- cubic InN: rVV10 computed Eg 0.00 eV; vs measured: band gap 0.61 eV (zincblende, direct)